Simulation summary

We ran DFT (PBEsol) on Mo₃Ru₂Ni (P-6m2) and found that its lowest optical phonon at the zone centre (negative if imaginary) is 68.98 cm⁻¹.

When AuB (I4/mmm) is calculated with hybrid DFT (HSE06), the lowest optical phonon at the zone centre (negative if imaginary) is 84.33 cm⁻¹.